First-principles data

## H₂PdZr₂ (I4/mmm), cell and coordinates from the r²SCAN meta-GGA
r2SCAN + Boltzmann transport with a constant mean free path results
remark: this method missed its lab check; the bands' parts of the mean Hall coefficient nearly cancel, so unequal scattering could change even its sign
ordinary weak-field Hall coefficient at 295 K (negative if electron-like) (field along a): -1.28 ×10⁻¹⁰ m³/C
ordinary weak-field Hall coefficient at 295 K (negative if electron-like) (field along c): 0.142 ×10⁻¹⁰ m³/C
ordinary weak-field Hall coefficient at 295 K (negative if electron-like) (averaged over directions): -0.808 ×10⁻¹⁰ m³/C

## CuTe₂ (Pa3̄), cell and coordinates from the r²SCAN meta-GGA
PBEsol + Boltzmann transport with a constant relaxation time results
remark: the same calculation in r2SCAN missed its lab check on Hall coefficients for a constant mean free path
ordinary weak-field Hall coefficient at 295 K (negative if electron-like): 1.49 ×10⁻¹⁰ m³/C

## In₃Rh₂Ti₃ (P6̄2m), cell and coordinates from the r²SCAN meta-GGA
PBEsol + Boltzmann transport with a constant relaxation time results
remark: the same calculation in r2SCAN missed its lab check on Hall coefficients for a constant mean free path; a component's sign depends on the scattering that is assumed; so anisotropic that a polycrystal's value can lie far from the mean
ordinary weak-field Hall coefficient at 295 K (negative if electron-like) (field along a): 1.25 ×10⁻¹⁰ m³/C
ordinary weak-field Hall coefficient at 295 K (negative if electron-like) (field along c): -10.8 ×10⁻¹⁰ m³/C
ordinary weak-field Hall coefficient at 295 K (negative if electron-like) (averaged over directions): -2.78 ×10⁻¹⁰ m³/C

## CdPd (P4/mmm)
r2SCAN + Boltzmann transport with electron-phonon scattering results
remark: this method missed its lab check on Hall coefficients for a constant mean free path; the functionals disagree on the Hall coefficient's sign
ordinary weak-field Hall coefficient at 295 K (negative if electron-like) (field along a): -0.372 ×10⁻¹⁰ m³/C
ordinary weak-field Hall coefficient at 295 K (negative if electron-like) (field along c): 0.714 ×10⁻¹⁰ m³/C
ordinary weak-field Hall coefficient at 295 K (negative if electron-like) (averaged over directions): -0.010 ×10⁻¹⁰ m³/C

## Pd₄Sc₅Si₆ (Immm), relaxed using the r2SCAN functional, a the shortest axis and c the longest
r2SCAN + spin-orbit coupling + Boltzmann transport with a constant mean free path results
remark: the same calculation in r2SCAN missed its lab check; so anisotropic that a polycrystal's value can lie far from the mean
ordinary weak-field Hall coefficient at 295 K (negative if electron-like) (field along a): -5.72 ×10⁻¹⁰ m³/C
ordinary weak-field Hall coefficient at 295 K (negative if electron-like) (field along b): 6.10 ×10⁻¹⁰ m³/C
ordinary weak-field Hall coefficient at 295 K (negative if electron-like) (field along c): 11.4 ×10⁻¹⁰ m³/C
ordinary weak-field Hall coefficient at 295 K (negative if electron-like) (averaged over directions): 3.93 ×10⁻¹⁰ m³/C

## La₃N₆V₂ (I4/mmm), cell and coordinates from the r²SCAN meta-GGA
HSE06 + Boltzmann transport with a constant relaxation time results
remark: the same calculation in r2SCAN missed its lab check on Hall coefficients for a constant mean free path; so anisotropic that a polycrystal's value can lie far from the mean; numerically unsure, as it hardly conducts in one direction
ordinary weak-field Hall coefficient at 295 K (negative if electron-like) (field along a): -4.35 ×10⁻¹⁰ m³/C
ordinary weak-field Hall coefficient at 295 K (negative if electron-like) (field along c): -9.39 ×10⁻¹⁰ m³/C
ordinary weak-field Hall coefficient at 295 K (negative if electron-like) (averaged over directions): -6.03 ×10⁻¹⁰ m³/C

## GeNiTa (Pnma), relaxed using the r2SCAN functional, b the shortest axis and c the longest
LAK + Boltzmann transport with a constant mean free path results
remark: the same calculation in r2SCAN missed its lab check; a component's sign depends on the scattering that is assumed
ordinary weak-field Hall coefficient at 295 K (negative if electron-like) (field along a): 3.38 ×10⁻¹⁰ m³/C
ordinary weak-field Hall coefficient at 295 K (negative if electron-like) (field along b): 2.67 ×10⁻¹⁰ m³/C
ordinary weak-field Hall coefficient at 295 K (negative if electron-like) (field along c): 0.917 ×10⁻¹⁰ m³/C
ordinary weak-field Hall coefficient at 295 K (negative if electron-like) (averaged over directions): 2.32 ×10⁻¹⁰ m³/C

## Be₅Hf (P6/mmm), cell and coordinates from the r²SCAN meta-GGA
LAK + Boltzmann transport with a constant relaxation time results
remark: the same calculation in r2SCAN missed its lab check on Hall coefficients for a constant mean free path
ordinary weak-field Hall coefficient at 295 K (negative if electron-like) (field along a): 6.26 ×10⁻¹⁰ m³/C
ordinary weak-field Hall coefficient at 295 K (negative if electron-like) (field along c): 8.65 ×10⁻¹⁰ m³/C
ordinary weak-field Hall coefficient at 295 K (negative if electron-like) (averaged over directions): 7.06 ×10⁻¹⁰ m³/C

## Ni₇Zr₂ (C2/m), r2SCAN-optimized geometry with lattice parameters a < c < b
HSE06 + Boltzmann transport with a constant relaxation time results
remark: the same calculation in r2SCAN missed its lab check on Hall coefficients for a constant mean free path
ordinary weak-field Hall coefficient at 295 K (negative if electron-like) (averaged over directions): 1.59 ×10⁻¹⁰ m³/C

## CaIn₄Pd (Cmcm), r2SCAN-optimized geometry with lattice parameters a < c < b
r2SCAN + spin-orbit coupling + Boltzmann transport with a constant relaxation time results
remark: the same calculation in r2SCAN missed its lab check on Hall coefficients for a constant mean free path
ordinary weak-field Hall coefficient at 295 K (negative if electron-like) (field along a): 0.018 ×10⁻¹⁰ m³/C
ordinary weak-field Hall coefficient at 295 K (negative if electron-like) (field along b): -0.003 ×10⁻¹⁰ m³/C
ordinary weak-field Hall coefficient at 295 K (negative if electron-like) (field along c): 2.05 ×10⁻¹⁰ m³/C
ordinary weak-field Hall coefficient at 295 K (negative if electron-like) (averaged over directions): 0.690 ×10⁻¹⁰ m³/C

## δ-Pd2Al3 (P-3m1), r2SCAN structure
PBEsol + Boltzmann transport with a constant mean free path results
remark: the same calculation in r2SCAN missed its lab check
ordinary weak-field Hall coefficient at 295 K (negative if electron-like) (field along a): 1.80 ×10⁻¹⁰ m³/C
ordinary weak-field Hall coefficient at 295 K (negative if electron-like) (field along c): 3.03 ×10⁻¹⁰ m³/C
ordinary weak-field Hall coefficient at 295 K (negative if electron-like) (averaged over directions): 2.21 ×10⁻¹⁰ m³/C

## L12 Rh₃Ta (Pm3̄m), cell and coordinates from the r²SCAN meta-GGA
HSE06 + Boltzmann transport with a constant mean free path results
remark: the same calculation in r2SCAN missed its lab check
ordinary weak-field Hall coefficient at 295 K (negative if electron-like): 1.19 ×10⁻¹⁰ m³/C